First-principles data

ScNiZn4 (Pmma) by r2SCAN → formation energy -0.3 eV per atom
Mg4Ga2Al5 (P2/m, no. 10) by r2SCAN → unscreened plasma energy of free electrons 7.58 eV, least unscreened plasma energy over polarisations 7.22 eV, lowest plasmon 13.87 eV, plasmonic quality −ε1/ε2 at 633 nm 1.4, sunlight absorbed by an opaque piece 15 %, daylight through a 10 nm film 13 %
strontium titanate (R-3c, no. 167) by HSE06 → computed band gap 3.4 eV; vs experimental value: SrTiO3 (Pm-3m): band gap 3.2 eV (bulk)
Cs2Na2ZnAs2 (R-3m, no. 166) by r2SCAN+rVV10 shifted to the HSE06 gap → computed onset above band gap 0.70 eV, onset of direct absorption at 10 per μm 2.44 eV, direct absorption at 589 nm 3.2 per μm, efficiency of an ideal solar cell 0.5 μm thick by direct absorption 16.3 %